We ran r²SCAN on sigma-5 (210)[001] symmetric tilt grain boundary in fcc Ir with F impurity (one segregated atom for every 0.83 nm² of boundary) (remark: this method missed its lab check) and found that its ΔE_seg for the most stable segregation site, bulk Ir substitutional reference (negative = attractive) is -1.41 eV.